First-principles data

| Crystal | Symmetry | System | Theory | Energy per atom referenced to the Pm-ordered phase with 30% unlike pairs [meV per atom] |
|---|---|---|---|---|
| Bi₂GaSbTe₆ | Pm | Pm ordered phase, 50% dissimilar pairs | r2SCAN+rVV10 | -3.942 |